At the DFT-r2SCAN level, an O atom (bonded to 2 Ga and 1 Zn; 3.46 Å from the defect) at interstitial H (charge +1; as a hydroxyl; nearest metals Zn at 2.4 Å, Ga at 2.6 Å, Ga at 2.6 Å, In at 3.1 Å and Zn at 3.2 Å) in low-density a-InGaZnO4 model with ρ = 5.53 g·cm⁻³ (remark: such values missed their lab check; a learned potential made the glass) shows a quadrupole coupling C_Q of ¹⁷O of -5.24 MHz and a field-gradient asymmetry η of 0.46.